First-principles data

Crystal & Case & Functional & Remark & Result \\
\hline
amorphous In-Ga oxide (In:Ga = 1:2) & O atom (bonded to 3 In and 1 Ga; 2.93 Å from the defect) at an O vacancy (charge +2; the missing O was bonded to 2 In and 1 Ga; nearest metals Ga at 2.0 Å, In at 2.1 Å, In at 2.5 Å, In at 3.0 Å and In at 3.2 Å) & DFT (r2SCAN) & such values missed their lab check; a learned potential made the glass & ¹⁷O quadrupolar coupling constant C_Q 2.98 MHz; asymmetry parameter of the nuclear quadrupole interaction 0.09 \\
indium zinc oxide (amorphous, 2 In per 1 Zn) & O atom (bonded to 4 In at 2.16 to 2.39 Å), defect-free, quenched sample 5 & HSE06 on r²SCAN geometries & such values missed their lab check; a learned potential made the glass & ¹⁷O quadrupolar coupling constant C_Q 4.53 MHz \\
indium gallium oxide (amorphous, 1 In per 5 Ga) & O atom (bonded to 4 Ga; 3.25 Å from the defect) at an O vacancy holding two H (charge +2; as one H on metal and a hydroxyl; the missing O was bonded to 1 In and 2 Ga; nearest metals Ga at 1.8 Å, Ga at 1.9 Å, In at 2.3 Å, Ga at 3.1 Å and Ga at 3.3 Å) & LAK on r²SCAN geometries & such values missed their lab check; a learned potential made the glass & ¹⁷O quadrupolar coupling constant C_Q -2.96 MHz \\
gallium zinc oxide (amorphous, 2 Ga per 1 Zn) & O atom (of a hydroxyl; neighbours Zn at 1.89 Å (which has 4 O), Zn at 1.89 Å (4 O); H at 0.992 Å; 0.99 Å from the defect) at interstitial H (charge +1; as a hydroxyl; nearest metals Zn at 2.3 Å, Ga at 2.4 Å, Zn at 2.5 Å, Ga at 2.7 Å and Ga at 3.2 Å) & DFT (r2SCAN) & such values missed their lab check; a learned potential made the glass; includes a lasting rearrangement of the glass & ¹⁷O quadrupolar coupling constant C_Q 5.72 MHz; asymmetry parameter of the nuclear quadrupole interaction 0.61 \\
gallium zinc oxide (amorphous, 5 Ga per 1 Zn) & O atom (bonded to 3 Ga; 2.77 Å from the defect) at interstitial H (charge -1; as a hydroxyl; nearest metals Ga at 2.4 Å, Ga at 2.5 Å, Ga at 2.9 Å, Ga at 3.0 Å and Ga at 3.2 Å) & HSE06 on r²SCAN geometries & such values missed their lab check; a learned potential made the glass; metals trap two of the electrons; includes a lasting rearrangement of the glass & ¹⁷O quadrupolar coupling constant C_Q 5.26 MHz \\
indium gallium oxide (amorphous, 1 In per 1 Ga) & O atom (bonded to 2 In and 1 Ga; 2.67 Å from the defect) at interstitial H (charge -1; as H on metal; nearest metals In at 1.8 Å, In at 2.2 Å, In at 2.5 Å, Ga at 3.0 Å and Ga at 3.2 Å) & LAK on r²SCAN geometries & such values missed their lab check; a learned potential made the glass; usually not the lowest form at this charge & ¹⁷O quadrupolar coupling constant C_Q 4.53 MHz \\
gallium zinc oxide (amorphous, 1 Ga per 2 Zn) & O atom (bonded to 2 Ga and 2 Zn; 2.65 Å from the defect) at an O vacancy (charge +2; the missing O was bonded to 1 Ga and 3 Zn; nearest metals Zn at 2.3 Å, Zn at 2.4 Å, Zn at 2.7 Å, Ga at 3.0 Å and Ga at 3.5 Å) & LAK on r²SCAN geometries & such values missed their lab check; a learned potential made the glass & ¹⁷O quadrupolar coupling constant C_Q -2.24 MHz \\
indium zinc oxide (amorphous, 1 In per 2 Zn) & O atom (bonded to 2 In and 2 Zn; 3.08 Å from the defect) at an O vacancy (charge 0; the missing O was bonded to 4 Zn; nearest metals Zn at 1.6 Å, Zn at 1.7 Å, Zn at 1.8 Å, Zn at 2.4 Å and Zn at 3.4 Å) & HSE06 on r²SCAN geometries & such values missed their lab check; a learned potential made the glass & ¹⁷O quadrupolar coupling constant C_Q -2.27 MHz \\
amorphous Ga$_2$O$_3$ & O atom (bonded to 2 Ga; 3.18 Å from the defect) at an O vacancy (charge +2; the missing O was bonded to 3 Ga; nearest metals Ga at 1.6 Å, Ga at 2.5 Å, Ga at 2.7 Å, Ga at 3.2 Å and Ga at 3.3 Å) & LAK on r²SCAN geometries & such values missed their lab check; a learned potential made the glass & ¹⁷O quadrupolar coupling constant C_Q -5.76 MHz \\